hybrid DFT (HSE06) predicts that PbYbF4 (I41/amd, no. 141) has a ΔHf of -3.1 eV per atom.